Computed values

formula & space group & case & functional & remark & result \\
\hline
CH$_3$OH adsorbed on Ru(0001) precovered with 1.3 dmpd per nm² & - & 1.59 nm² cell, dmpd: 2,4-dimethylpentadienyl & RPBE//rev-vdW-DF2 & the same calculation in rev-vdW-DF2 missed its lab check on clean surfaces; the clean surface's cell may differ in width & change in adsorption energy from the clean surface (positive if weaker) 0.18 eV \\
diamond (C) & - & (Mg$_{C}$–O$_{C}$) defect complex, charge -1, spin 1/2, about Cs symmetry, nucleus: C with 4 C at 1.50 to 1.56 Å, 1.5 Å from the atom with the most spin & DFT-HSE06 & - & principal ¹³C hyperfine value (smallest in size) -21.0 MHz; principal ¹³C hyperfine value (middle in size) -22.5 MHz; principal ¹³C hyperfine value (largest in size) -24.0 MHz; core-polarization part of the isotropic ¹³C hyperfine coupling 3.32 MHz \\
HF* → F* + H* on Si-terminated TaSi$_2$(10-12) with 19.6 F/nm² preadsorbed & - & 1.53 nm² cell & r2SCAN+rVV10//rev-vdW-DF2 & the same calculation in rev-vdW-DF2 missed its lab check on clean surfaces' barriers; the surface itself rearranges; the layer rearranges into a lower form than its reference; the layer has a lower arrangement that the search missed; counts from the reactant's rearranged layer; the top may be too high, as its layer is in a higher form than the reactant's; may include a further rebuilding of the surface; a lower path, on which other bonds change too, may exist & activation barrier from the adsorbed reactant 2.49 eV \\
OH/H-terminated Ge(100)-(2×1), one OH and one H per dimer with the OH all on one side of the row, with 1.6 OH per nm² replaced by F & - & 1.28 nm² cell & r2SCAN+rVV10 & this method missed its lab check on level shifts & highest occupied level of the slab's upper half (relative to vacuum) -5.56 eV; lowest unoccupied level of the slab's upper half (relative to vacuum) -4.18 eV \\
Ti & P6$_3$/mmc & interstitial sulfur (S$_{i}$) diffusion, in the slowest direction, along [001] & RPBE + harmonic transition-state theory on rescaled r2SCAN geometries and vibrations & not checked against measurements & log10 of the diffusivity in m²/s (100 °C) -25.8; log10 of the diffusivity in m²/s (400 °C) -16.8; log10 of the diffusivity in m²/s (800 °C) -12.7; activation energy of diffusion (Arrhenius slope at 400 °C) 1.49 eV; log10 of the diffusion prefactor D0 in m²/s (400 °C) -5.7 \\
layered hexagonal (held flat) GaN with Zn on 8.33% of the cation sites and Si on 8.33% of the cation sites & - & clamped to the wurtzite phase's (0001) plane at 0% biaxial strain, one quasi-random Ga40Zn4Si4N48 cell & DFT-r2SCAN & not checked against measurements & energy relative to the wurtzite film 547.8 meV per formula unit \\
α-Al$_2$O$_3$ & R-3c & (Hf$_{Al}$–Y$_{Al}$) defect complex, in its lowest form at each charge & DFT-r2SCAN & the supercell may bias an open shell's anisotropy; not checked against measurements & lowest principal value of the elastic dipole (positive if it expands the crystal) (charge 0) 28.6 eV; middle principal value of the elastic dipole (positive if it expands the crystal) (charge 0) 46.5 eV; highest principal value of the elastic dipole (positive if it expands the crystal) (charge 0) 46.5 eV \\
MoCl$_4$(a) → MoCl$_3$(a) + Cl(a) on the Mo(321) surface with a preadsorbed aluminum density of 5.4 atoms/nm² & - & 1.11 nm² cell & RPBE//rev-vdW-DF2 & it may split as it lands & activation barrier from the adsorbed reactant 0.12 eV \\
Sb$_2$Te$_3$ & - & recoiling Sb atom, tetradymite structure, bonded to 6 Te, 140-atom cell at 0 K, at r2SCAN+rVV10's lattice, kicked along [-1 0.39 0.61 0.14], 19° from pointing at a bonded neighbour, on a line that passes 1.0 Å from the Te atom 2.8 Å ahead & r2SCAN molecular dynamics & - & greatest kinetic energy of any other atom (after a recoil of 18.8 eV) 12.0 eV; greatest kinetic energy of any other atom (after a recoil of 20.6 eV) 13.2 eV; greatest kinetic energy of any other atom (after a recoil of 24.8 eV) 15.6 eV; greatest kinetic energy of any other atom (after a recoil of 27.1 eV) 17.0 eV; greatest kinetic energy of any other atom (after a recoil of 29.7 eV) 18.4 eV \\
4H-SiC & - & (Al$_{Si}$–Si$_{C}$) defect complex, on the quasi-cubic site of C and the quasi-cubic site of Si, net spin 0 μB at charge +1 and 1 μB at charge 0 & DFT-r2SCAN & - & mass-weighted displacement ΔQ between the charge states (+1/0) 1.55 amu^½ Å; largest displacement of an atom between the charge states (+1/0) 0.23 Å \\
amorphous oxide of Ga and Zn in the atomic ratio 5:1 & - & 12 Zn atoms, defect-free, quenched sample 5 & DFT-r2SCAN & such values missed their lab check; a learned potential made the glass & mean size of the quadrupole coupling C_Q of ⁶⁷Zn (over all) 17.8 MHz; mean size of the quadrupole coupling C_Q of ⁶⁷Zn (over the 10 bonded to 4 O) 18.0 MHz \\
the reaction Al(N(CH3)2)3* → Al(N(CH3)2)2* + N(CH3)2* on Al/Sc-terminated Al3Sc(111) precovered with 15.3 Al per nm² & - & 2.03 nm² cell & harmonic transition-state theory on rev-vdW-DF2 & this method missed its lab check on clean surfaces' barriers; the surface itself rearranges; the layer rearranges into a higher form than its reference, and a lower one may exist; may be too fast, as any rise to the separated fragments isn't counted & log10 of the forward rate constant in s⁻¹ (200 °C) 4.7; log10 of the forward rate constant in s⁻¹ (300 °C) 6.3; log10 of the forward rate constant in s⁻¹ (400 °C) 7.3; log10 of the reaction probability per collision from the gas (300 °C) 0.0 \\